* AsSbSTe<sub>2</sub>, neutral Sb<sub>Te</sub> defect (3-fold site) in a sheet, 35-atom simulation cell, biaxially strained in-plane by +1.6%: LDA height between the outermost atoms 6.968 Å, mean outward shift of the defect site's first shell of neighbours -0.163 Å, largest shift of a host atom 0.311 Å
* CuO, Bi substituting for Cu in a sheet, 12.5% Bi: PBEsol height between the outermost atoms 1.430 Å, mean distance from the doped site to its 4 nearest neighbours 2.206 Å, change in area per atom 1.637 %
* SrBiTe<sub>2</sub>F, neutral Bi<sub>Sr</sub> defect in a sheet, calculated in a cell of 20 atoms: PBEsol (remark: doubtful: the k-mesh, or the interpolation on it, may be too coarse) height between the outermost atoms 12.83 Å, mean outward shift of the defect site's first shell of neighbours 0.162 Å, largest shift of a host atom 0.333 Å
* GeBi2Te4, neutral Te-on-Bi antisite in a sheet, under +1% of biaxial strain in its plane, 28-atom cell: PBEsol height between the outermost atoms 10.77 Å, mean outward shift of the defect site's first shell of neighbours -0.002 Å, largest shift of a host atom 0.108 Å
* BiScSeTe2, neutral Bi vacancy in a sheet, 20-atom cell: PBEsol height between the outermost atoms 7.085 Å, mean outward shift of the defect site's first shell of neighbours 0.011 Å, largest shift of a host atom 0.700 Å
* TlGaSeTe, As substituting for Te in a sheet, 25% As: PBEsol height between the outermost atoms 5.363 Å, mean distance from the doped site to its 3 nearest neighbours 2.655 Å, change in area per atom -5.124 %
* InSb<sub>3</sub>Se<sub>3</sub>Te<sub>3</sub>, neutral Te<sub>Se</sub> defect (site 2 of 3) in a sheet, calculated in a cell of 20 atoms: PBEsol height between the outermost atoms 7.526 Å, mean outward shift of the defect site's first shell of neighbours 0.024 Å, largest shift of a host atom 0.039 Å
* BiSbSeTe<sub>2</sub>, neutral Te<sub>Se</sub> defect in a sheet, calculated in a cell of 35 atoms: PBE height between the outermost atoms 7.305 Å, mean outward shift of the defect site's first shell of neighbours 0.094 Å, largest shift of a host atom 0.102 Å